Simulation summary

Compound  Symmetry  Case  Theory  Migration barrier in all three directions [eV]
V$_{3}$Ni  Pm$\bar{3}$n  $\mathrm{v_{V}}$ migration, path: the easiest that leads in all three directions  r2SCAN on a learned potential's paths  1.78